At the DFT-r2SCAN level, interstitial H in amorphous In-Ga oxide (In:Ga = 2:1) (mean over samples, Fermi level at the conduction band minimum, against ½H2) (remark: a learned potential made the glass; not checked against measurements) shows a min. E_f over sites (charge state +1) of -1.42 eV and an E_form at the most stable site (q = -1, hydride only for q = -1) of 1.15 eV.
According to r2SCAN+rVV10, polar o-HfO2 with 6.25% of the cations replaced by Mg and 3.12% of the O sites left vacant as compensation ((111)-oriented film at +2% biaxial strain, single Hf30Mg2O62 special quasirandom structure) (remark: not checked against measurements) has a unit-cell dimension a of 5.252 Å, a b-axis lattice constant of 5.066 Å and a c-axis lattice parameter of 5.073 Å.
According to DFT-r2SCAN, the vacancy-Ga pair (V(O)–Ga(Zr)) in monoclinic zirconium oxide in P21/c (net charge -1, at the O lattice position having 3 Zr atoms 2.05 to 2.16 Å away) (remark: such values missed their lab check) has an initial-state ΔEB(O 1s) w.r.t. perfect crystal (one atom at r = 3.0 Å from defect center, higher-valued of 2 site types at this r) of 0.15 eV, an initial-state O 1s core-level shift (CLS) in binding energy vs. pristine bulk, mean over 2 atoms 3.1 Å from the defect centre of -0.07 eV, an O 1s XPS binding energy shift from the pristine host (initial-state approximation, one atom 3.6 Å away from the defect center) of -0.08 eV, an O 1s XPS binding energy shift from the pristine host (initial-state approximation, one atom 3.7 Å away from the defect center) of -0.73 eV, an oxygen 1s initial-state core-level shift (CLS) in binding energy with respect to the pristine crystal, for the one atom with the lower value among 2 inequivalent types 3.8 Å from the center of the defect of -0.85 eV and an initial-state ΔEB(O 1s) w.r.t. perfect crystal (one atom at r = 3.8 Å from defect center, higher-valued of 2 site types at this r) of -0.18 eV.
At the scalar-relativistic PBE0 level, an isolated neutral Mn–Xe atom pair (lowest state found, referenced to the free atoms) (remark: not checked against measurements) shows a two-body interaction energy at 2.2 Å separation of 2.506 eV, a two-body interaction energy at 2.4 Å separation of 1.516 eV, a two-body interaction energy at 2.6 Å separation of 0.956 eV, a two-body interaction energy at 2.8 Å separation of 0.604 eV, a two-body interaction energy at 3 Å separation of 0.375 eV and a two-body interaction energy at 3.25 Å separation of 0.198 eV.
According to RPBE, Ti substituting for Si at the coincidence interface of C54 TiSi2(001) with Ti-terminated TiN(111) (1 antisite per 1.38 nm², 7:19 surface-cell coincidence, twist 4.2°, TiN strain -3.1% and -3.6%, axes set so that a < b < c) (remark: the same calculation in r2SCAN missed its lab check; an idealized interface, with no sites tried inside the TiN; a lower, rearranged form isn't counted; the host has moments that may be an artifact; the interface was relaxed in a higher electronic state; the conductor would break within itself first) has a work-of-separation change per antisite atom, Rice–Wang, TiSi2 fracture surface (embrittling if negative) of -0.80 eV.
At the PBE0-D3(BJ)//ωB97X-D3(BJ) level, gaseous BiF2 (name: bismuth difluoride) (remark: not checked against measurements; a ground state's spin is unsure) shows an adiabatic electron affinity of 1.78 eV and a vertical photodetachment energy of the anion of 2.87 eV.
According to DFT-HSE06, Ti-site Al in antiferrodistortive strontium titanium oxide (charge 0, spin 1/2, about C1 symmetry, nucleus: Al with 6 O at 1.88 to 1.95 Å, part of the defect, 1.92 Å from the atom with the most spin) (remark: this charge is never the stable one; some of the distortion may be the host's own; the isotropic part lacks core polarization) has a smallest-magnitude principal value of the ²⁷Al hyperfine tensor of -17.4 MHz, an intermediate-magnitude principal value of the ²⁷Al hyperfine tensor of -19.8 MHz and an aluminum-27 A-tensor principal value with the largest magnitude of -20.0 MHz.
According to HSE06 ΔSCF on r2SCAN+rVV10 geometries, a surface Hf atom (bonded to 6 O, and to N of the adsorbate; 3.0 Å below the adsorbate-free surface's top heavy atom) beside reacted Zr(NMe2)4 (turned into C8H25N4Zr (with H from the slab, on Hf and O)) on amorphous HfO2 with 6.7 OH per nm² (coverage 0.84 per nm²) (remark: its lab check passed, but had no case like this; one small patch, and a learned potential made the glass; its calibration, in a metal, may not carry over; other products may be lower; less sure for a transition metal in a compound) has a Hf 4f7/2 core ionization energy (relative to the vacuum level of the surface with no adsorbate, calibrated using one experimental peak) of 20.91 eV.
At the DFT (LDA) level, perovskite SrTiO3 with 1 Ba for Sr in 4 formula units (stress-free) (remark: not checked against measurements; a lower form of the perovskite cell exists) shows an energy with respect to 0.75 SrTiO3 + 0.25 BaTiO3 in their perovskite phases of 23.9 meV per formula unit.
At the ωB97M-V//ωB97X-D3(BJ) level, the gas-phase dissociation Bi(OMe)3⁺ → Bi(OMe)2 + OCH3⁺ (rearranged) (remark: not checked against measurements) shows a dissociation energy D_0 of 1.05 eV.
At the RPBE//rev-vdW-DF2 level, the reaction HI* → H* + I* on Sc/Si-terminated ScSi(010) (axes c < a < b) (remark: the saddle is mainly another motion than the bond's breaking) shows an activation energy (Ea) relative to the adsorbed reactant state of 0.14 eV and a transition-state energy relative to the gas-phase reactant of -0.09 eV.
At the HSE06 on r2SCAN geometries level, an O atom (bonded to 3 In; to 3 In and 1 Zn without the defect; 2.95 Å from the defect) at an O vacancy holding two H (charge 0; as two H on metals; the missing O was bonded to 2 In and 1 Zn; nearest metals Zn at 1.9 Å, In at 2.0 Å, In at 2.1 Å, In at 3.1 Å and In at 3.4 Å) in amorphous In-Zn-O with In:Zn = 1:1 (remark: such values missed their lab check; a learned potential made the glass; includes a lasting rearrangement of the glass) shows a C_Q(¹⁷O) of 5.51 MHz.
At the HSE06 ΔSCF on r2SCAN+rVV10 geometries level, an O atom (bonded to C, and to Si of the surface) of intact adsorbed MeCHO on a-Si3N4 with 4.3 NH2/nm² and 4.3 NH/nm² (at a coverage of 0.86/nm²) (remark: not checked against measurements; one small patch, and a learned potential made the glass; the surface is metastable, as it has a lower form; at best metastable, as a reacted form is lower) shows a core-level O 1s binding-energy shift (relative to O bonded to C in gaseous MeCHO) of -3.44 eV.
At the PBE0-D3(BJ) level, gaseous BH2(OEt) shows a d(B-H), centre to ligand of 1.196 Å, a d(B-O), centre to ligand of 1.338 Å, an intrinsic atomic orbital (IAO) charge of the central B atom of 0.15 e and a central-atom B charge from Bader charge analysis of 2.05 e.
At the ωB97M-V//r2SCAN+rVV10 level, acetic acid adsorbed on bare wurtzite ZnO(10-10) (coverage 0.75 per nm², reacted: split into C2H3O2 (on Zn) and H (on O), 1 O-H bond opened) (remark: not checked against measurements) shows a reactive adsorption energy E_ads vs. gas-phase adsorbate (more negative = stronger binding) of -2.43 eV.
At the DFT-r2SCAN level, InGaZnO4 (R3m) with Hf on 25% of the Zn sites (3.1×10²¹ cm⁻³) (crystal with Ga and Zn in separate layers, periodic array of neutral dopants, at the undoped r2SCAN lattice, no spin-orbit coupling) (remark: not checked against measurements) shows an impurity scattering potential for electrons (rms matrix element times cell volume) at q = 1.12 Å⁻¹ and 2.69 eV from the conduction band edge of 23 eV Å³.